Calculated properties

| crystal | system | method | remark | C_Q (e²qQ/h) of ¹⁷O [MHz] |
|---|---|---|---|---|
| amorphous InGaZnO4 of low density (5.24 g/cm³) | O atom (bonded to 1 In, 1 Ga and 2 Zn; 2.70 Å from the defect) at an O vacancy (charge +2; the missing O was bonded to 1 In, 1 Ga and 2 Zn; nearest metals In at 2.3 Å, Zn at 2.4 Å, Zn at 2.5 Å, Ga at 2.8 Å and Zn at 3.4 Å) | HSE06 on r2SCAN geometries | such values missed their lab check; a learned potential made the glass | 4.57 |